Task: estimate the rMS-RPBEl result for rhombohedral BiKSSe(11$\bar{2}$0) (space group R3m, no. 160) (d$_{slab}$ = 10.4 Å).
Answer: electron affinity (EA) 2.77 eV